Crystal & Case & Theory & Remark & Result \\
\hline
amorphous SiO$_{2}$ slab bearing 4.1 OH per square nanometer of surface & band of the O-C stretch of CH3 bonded to O (mixed with the antisymmetric Si-O stretch of O bonded to two Si; the lower in wavenumber of 2 such; one mode per cell) at the reacting site after the step O-H* + SiPh(OMe)3 → O-SiPh(OMe)2* + MeOH, 1.5 nm² cell & GGA-PBEsol & not checked against measurements; one small patch, and a learned potential made the glass; the product may have lower forms; rough, from few k-points & infrared intensity per cell, sum of the two in-plane polarizations 17 km/mol \\
otherwise H-passivated Si(001)-(2×1) surface & band of the rock of SiH2 bonded to Cl and Sn (one mode per cell) at the reacting site after the step SiH2Cl2(g) → SiH2Cl* + Cl* (at the two atoms of one dimer (bare Si and bare Sn)), 2.4 nm² cell & r²SCAN+rVV10 & not checked against measurements; this method's intensities are noisy on Si and Ge, and weak ones by twofold or more; the product may have lower forms & IR intensity per cell with the field normal to the surface 0.0 km/mol \\